When the aqueous cleavage of the Ge-O bond of Ge(OH)3-OGeH3 (a cluster model of GeO2) by HCl (3 further explicit waters, etchant at 1 mol/L, its parts already together, associative path) is calculated with ωB97M-V/SMD//B3LYP-D4 (remark: this method missed its lab check), the gas-phase electronic part of the Gibbs energy barrier at 25 °C is -110.3 kJ/mol, the continuum solvation part of the Gibbs energy barrier at 25 °C is 72.7 kJ/mol, the zero-point part of the Gibbs energy barrier at 25 °C is 9.5 kJ/mol, the thermal enthalpy part of the Gibbs energy barrier at 25 °C is 1.8 kJ/mol and the entropic (-TΔS) part of the Gibbs energy barrier at 25 °C is 51.8 kJ/mol.
We ran ωB97M-V/SMD//B3LYP-D4 on H3PO4 attack on an In(OH)2(H2O)-NH2 cluster representing InN with In–N bond rupture in aqueous medium (3 added explicit waters, c(etchant) = 1 mol/L, via initial addition of the new group to the metal) (remark: this method missed its lab check; the metal has fewer neighbors than in many solids, so may react far more easily than its film; the metal may hold too few waters; ωB97M-V's barriers on metals are below measured ones) and found that its gas-phase electronic part of the Gibbs energy barrier at 25 °C is 52.8 kJ/mol, its continuum solvation part of the Gibbs energy barrier at 25 °C is 9.6 kJ/mol, its zero-point part of the Gibbs energy barrier at 25 °C is -1.4 kJ/mol, its thermal enthalpy part of the Gibbs energy barrier at 25 °C is -1.8 kJ/mol and its entropic (-TΔS) part of the Gibbs energy barrier at 25 °C is 3.5 kJ/mol.